At the DFT-HSE06 level, Cd5STe4 [#160] shows a calculated VBM–CBM gap of 1.05 eV.
According to DFT-HSE06, La2YAlO6 [R-3] (on the lattice of La2ScAlO6) has a calculated VBM–CBM gap of 6.46 eV.